tetragonal rutile SnO₂, Zn(Sn)–Hᵢ center, charge -1, atom: O with 1 H at 0.99 Å, 2 Sn at 2.10 to 2.14 Å and 1 Zn at 2.35 Å, 1.0 Å from the defect by HSE06 ΔSCF on r²SCAN geometries (remark: such values missed their lab check) -> binding-energy shift of the O 1s photoemission peak from its position in the defect-free material 1.19 eV
bare W(110), C atom (in C5O5W; bonded to O and W; one of 3 alike) of reacted W(CO)6 (split into C5O5W (on W) and CO (on W)), coverage 0.88 per nm² by PBEsol ΔSCF on r²SCAN+rVV10 geometries (remark: its lab check passed, but had no case like this; other products may be lower) -> binding energy Eb of the carbon 1s level with respect to the Fermi energy after calibration to one experimental line 285.98 eV
amorphous Al2O3 with 7.2 OH per nm², carrying the product of Mo(cht)(CO)3 → Mo(cht)(CO)2* + CO, reaction Mo(cht)(CO)2* + H2 → Mo(cht)(CO)(H2)* + CO, 1.11 nm² cell, gas at 10 Pa by transition-state theory on rev-vdW-DF2//r²SCAN+rVV10 (remark: not checked against measurements; one patch of a glass that a learned potential made; the ligand could probably leave far faster unaided; the slab has a lower form) -> log10 of the net rate per site in s⁻¹ at 150 °C, ignoring competing reactions -16.5, log10 of the net rate per site in s⁻¹ at 250 °C, ignoring competing reactions -12.3, log10 of the net rate per site in s⁻¹ at 350 °C, ignoring competing reactions -9.5, log10 of the net rate per site in s⁻¹ at 450 °C, ignoring competing reactions -7.4
aqueous-phase ligand substitution [Cd(H₂O)₇]²⁺ + C₃H₃N₂⁻ → [Cd(C₃H₃N₂)(H₂O)₅]⁺ + 2 H₂O, ligand, in any protonation state: pyrazole by PBE0-D3(BJ)/SMD//B3LYP-D4 with 12 explicit outer waters (remark: the same calculation in ωB97M-V/SMD missed its lab check; the method's mean absolute error on like measurements is 2.2 log units) -> decadic logarithm of the complexation constant at 25 °C 8.4
Sb replacing Si at the Σ5 (310) symmetric tilt boundary about [001] in fluorite-structured CoSi₂, area per solute atom of 0.89 nm² by DFT-r2SCAN (remark: not checked against measurements; the host has moments that may be an artifact; the fracture surfaces are metastable) -> Rice-Wang change in cleavage work per impurity atom (negative when embrittling), impurity left in place on cleavage -0.05 eV, change in work of separation per unit area (solute left in its as-cleaved position) -0.01 J m⁻², surface binding energy of the solute with respect to a substitutional site in bulk CoSi₂, solute left in place on cleavage, negative for binding -0.80 eV
decomposition of surface-bound CH₂N to surface-bound CH₂ and nitrogen adatom on Ni(111) by RPBE//rev-vdW-DF2 (remark: not checked against measurements) -> ΔE_rxn (species adsorbed separately) 0.43 eV
diamond cubic Si (space group Fd-3m), Sn on Si's site next to interstitial H, net spin 0 μB at charge +1 and 1 μB at charge 0, in a metastable form at charge +1 by DD-r²SCAN (remark: one charge is never the lowest (negative U)) -> configuration coordinate displacement ΔQ for the +1/0 transition 1.74 amu^½ Å, ΔR_max between charge states +1 and 0 0.14 Å
C dangling bond back-bonded to three Si atoms near the interface of SiO₂ on the polar (0001) and (000-1) faces of 4H-SiC, 0.9 Å from the SiO₂/4H-SiC(0001̄) C-face interface (interface 2), on the 4H-SiC side by HISS (remark: one site in one model; the same calculation in HSE06 failed its lab check) -> (0/-1) charge transition level above the VBM of 4H-SiC 2.30 eV
c-In₂O₃, Nᵢ center, charge +3, atom: In with 6 O at 2.08 to 2.43 Å, 2.8 Å from the defect by PBEsol ΔSCF on r²SCAN geometries (remark: such values missed their lab check, which had only other elements) -> In 3d XPS chemical shift vs. the equivalent site in the defect-free crystal 1.27 eV, In 3d core-level shift with respect to the site-averaged pristine bulk value 1.24 eV
the aqueous cleavage of the Zr-O bond of Zr(OH)3-OSi(OH)3 (a cluster model of a silicate of Zr) by HF, 3 further explicit waters, etchant at 1 mol/L, a path on which the metal first binds the new group by ωB97M-V/C-PCM//B3LYP-D4 (remark: this method missed its lab check; includes the metal's uptake of water; the metal may hold too few waters; forms with a further bridge, which can be much lower, were left out) -> G_rel of the product complex (25 °C, reference: infinitely separated reactants) -80.8 kJ/mol
EtOH adsorbed on β-Si3N4(0001) with 6.0 F and 6.0 NH per nm², molecular adsorption, coverage 0.67 nm⁻² by RPBE-D3//r²SCAN+rVV10 (remark: not checked against measurements) -> binding energy to the surface (negative if bound) -0.51 eV
T-phase (P42/nmc) Hf₀.₅Zr₀.₅O₂ (101) film with 6 layers of metal ions and vacuum on both sides, indexed on a 3.6 × 3.6 × 5.2 Å cell, Hf and Zr in alternate planes, bare, doped with 1 La for Hf and 1 interstitial H per 45 Å² cell, dopants in the second cation layer by r²SCAN+rVV10 (remark: not checked against measurements; the doped film is only metastable) -> average effective coordination number (ECN) of lanthanum atoms 7.8, average La–ligand distance in the first coordination shell 2.451 Å, average Bader charge of La 2.16 e, minimum La–H distance 3.62 Å, mean bond-vector change far from the dopant atoms 0.03 Å
initially pristine wurtzite ZnO(101̄0) with HBr adsorbed at 1.5 nm⁻², removal of one surface atom as ZnBr2(g), cell area 1.34 nm² by r²SCAN+rVV10 (remark: not checked against measurements; an upper bound) -> E_rem, lowest value among the sites found, any ligands sourced from the surface 4.56 eV
Ta on Hf's site in free-standing monolayer 1T-HfSe2 by dielectric-dependent range-separated hybrid r²SCAN (remark: a charge is only barely stable) -> upper end of the range of stable charges 1 e, lower end of the range of stable charges -2 e
gas-phase reaction SeMe2 + H2O → SeMe(OH) + CH4 by transition-state theory on CCSD(T)//PBE0-D3(BJ) (remark: not checked against measurements; the barrier from the reactants' complex may be much higher) -> log10 of the reaction frequency per molecule (s⁻¹) in 100 Pa of co-reactant at 200 °C -36.7, log10 of the reaction frequency per molecule (s⁻¹) in 100 Pa of co-reactant at 300 °C -29.8, log10 of the reaction frequency per molecule (s⁻¹) in 100 Pa of co-reactant at 400 °C -24.8
decomposition of surface-bound N₂H₄ to surface-bound NH₂NH and hydrogen adatom on Ru(101̄1) by r²SCAN+rVV10//rev-vdW-DF2 (remark: the same calculation in rev-vdW-DF2 missed its lab check) -> Ea from the adsorbed reactant 0.77 eV, transition-state energy referenced to the vapor-phase reactant -1.23 eV
self-trapped-hole peroxide state (q = +2) in low-density amorphous InGaZnO₄ (ρ = 5.53 g/cm³), on atoms within a few Å of an O site at the top of the valence band, originally bonded to Ga at 1.82 Å, Zn at 2.03 Å, In at 2.05 Å, Fermi level at the conduction band minimum, against the perfect film by DFT-r2SCAN (remark: a learned potential made the glass; not checked against measurements, and a related check on crystals missed; one site in one model) -> formation energy at charge +2 2.63 eV
an isolated pair of neutral Y and Ir atoms, lowest electronic state found, spin-unrestricted by scalar-relativistic MP2 (remark: unlike r2SCAN's) -> difference between the numbers of majority- and minority-spin electrons at 0.35 Å 0.00
ZnTe (space group F4̄3m, no. 216), Shockley partial of 90° character, Burgers vector b = 1/6⟨112⟩, ξ = ⟨110⟩, glide on (111), lowest-energy core configuration among those tried, dipole supercell, d_core–core = 20 Å by DFT-r2SCAN (remark: not checked against measurements) -> minimum Voronoi atomic volume deviation from the bulk value in the Te dislocation core -3.8 %, maximum Voronoi volumetric strain of an atom at the Te core, relative to bulk 8.0 %
CaNi₄B (space group P6/mmm, no. 191), geometry optimized at the r²SCAN level by DFT-HSE06 -> ballistic conductance per unit area across the (0001) plane 0.378 ×10¹⁵ S/m², ballistic conductance per unit area across the (101̄0) plane 0.410 ×10¹⁵ S/m², ballistic conductance per unit area across the (112̄0) plane 0.410 ×10¹⁵ S/m², ballistic conductance per unit area across the (101̄1) plane 0.427 ×10¹⁵ S/m²
wurtzite Al₀.₇₅Sc₀.₂₅N with 8.33% Y on the cation sublattice, (0001) film, biaxial strain ε = 0%, one quasi-random cation arrangement in an Al₃₂Sc₁₂Y₄N₄₈ cell by r²SCAN+rVV10 (remark: this method missed its lab check) -> ε∞ perpendicular to c 5.04, high-frequency relative permittivity ε∞ along c 5.22
amorphous mixed oxide of indium, gallium and zinc in the atomic proportions 2:1:1, In atom (bonded to 5 O and 1 H; to 6 O without the defect; 2.37 Å from the defect) at an O vacancy holding two H (charge +2; as one H on metal and a hydroxyl; the missing O was bonded to 3 In and 1 Zn; nearest metals Zn at 1.8 Å, In at 2.1 Å, In at 2.4 Å, In at 2.4 Å and Ga at 3.8 Å) by DFT-r2SCAN (remark: not checked against measurements; a learned potential made the glass; without the cell's charged background, about 0.2 eV higher per unit of positive charge; with the core hole its sign may differ) -> ΔEB(In 1s, initial state) with respect to the pristine-film In average 0.52 eV, In 1s binding energy shift in the initial-state approximation, relative to the same atom without the defect 0.81 eV
Mo(NH₃)I bound to the (001) face of β-Mo₂N terminated by both molybdenum and nitrogen by r²SCAN+rVV10//rev-vdW-DF2 (remark: the same calculation in rev-vdW-DF2 missed its lab check) -> reaction energy to form it from solid molybdenum and gaseous HI, NH₃ and H₂ -2.07 eV
CuAl2 (space group I4/mcm), free-standing 1.13 nm thick (110) film, 11 atomic layers, both faces Al-terminated and cut 0.77 Å above the next Cu layer by DFT-r2SCAN (remark: not checked against measurements) -> excess energy with respect to bulk at 0 K with metallic copper as the reference for surplus atoms 0.162 eV/atom, nominal-area surface energy γ (0 K, excess atoms at the chemical potential of bulk Cu metal) 1.02 J m⁻²
a-HfO₂ and a-SiO₂ between two TiN(001) electrodes (+1.7 O/nm²), Hf atom (bonded to 1 N at 1.96 Å and 5 O at 2.09 to 2.33 Å; 1.9 Å from the defect's centre; 3.5 Å into the amorphous HfO2 from the electrode's outer plane) at an O vacancy (2.1 Å into the amorphous HfO2 from the electrode's outer plane) in a stack by DFT-r2SCAN (remark: one small model of the interface; includes a wider rearrangement of the stack; atoms move off their sites) -> ground-state net Bader charge on the hafnium atom 2.61 e
methylated a-SiO₂ slab modeling SiOCH, bearing 2.8 Si-CH₃ groups and 1.4 OH groups per nm², H2 adsorbed on a full inhibitor layer of pivalic acid (bound by tBuCOOH + OH* → C5H9O2* + H2O; 0.7 per nm²), supercell area of 1.45 nm² by transition-state theory on ωB97M-V//r²SCAN+rVV10 (remark: r2SCAN+rVV10 missed its lab check on layers' densities and losses; one patch of a glass that a learned potential made; the slab may have a lower form) -> activation energy of non-dissociative desorption at 250 °C (Arrhenius) 0.01 eV, lg(k_des/s⁻¹), molecular desorption, T = 150 °C 11.8, lg(k_des/s⁻¹), molecular desorption, T = 250 °C 11.8, lg(k_des/s⁻¹), molecular desorption, T = 350 °C 11.8, lg(k_des/s⁻¹), molecular desorption, T = 450 °C 11.8
the gas-phase reaction Mo(CO)5 + SiH3NHSiH3 → MoH(N(SiH3)2)(CO)5, second reactant: a molecular model of an imide bridge; surface modeled: silicon nitride by r²SCAN-D4//ωB97X-D3(BJ) (remark: not checked against measurements; the product's new H bridges the metal and a ligand's carbon) -> ΔH of reaction at 298 K 49.6 kJ/mol
gas-phase electron-impact dissociative ionization CClBr₂I + e⁻ → Br⁺ + CClBrI + 2e⁻ by ωB97M-V//ωB97X-D3(BJ) -> minimum energy thermochemically required for the reaction at 0 K 13.90 eV
2H-MoS₂, Fᵢ center by DFT-HSE06 (remark: a lower state may be missing; this method missed its lab check) -> q_max (stable charge states) 1 e, lowest stable net charge -1 e
reaction TaBr5(g) + 7/3 [AlI3]2(g) + 7 H2(g) → Al3Ta(s) + 5/3 AlBr3(g) + 14 HI(g) by r²SCAN+rVV10//rev-vdW-DF2 (remark: this method missed its lab check, putting depositions too far uphill) -> electronic energy change of the reaction, ΔE 13.36 eV, reaction free energy at 200 °C with each gas at 1 bar 9.03 eV, reaction free energy at 300 °C with each gas at 1 bar 8.23 eV, reaction free energy at 400 °C with each gas at 1 bar 7.46 eV
oxygen vacancy near the a-HfO₂/a-InGaZn₄O₇ interface, at a depth of 2.7 Å in amorphous InGaZn₄O₇ from interface 1, with 1 Ga and 3 Zn nearest neighbors by DFT-HSE06 (remark: one site in one model; shallow levels aren't counted; includes a wider rearrangement of the stack; a lower structure may be missing) -> only stable charge state within the gap of amorphous InGaZn₄O₇ 2 e
B2 NiAl (space group Pm-3m), Si on Ni's site by DFT-PBEsol (remark: not checked against measurements) -> relaxation volume 5.0 Å^3, biaxial strain coefficient of the formation energy, (001) plane, tensile strain positive -37 meV/%, strain derivative of the defect formation energy under uniaxial tension along [100] -11 meV/%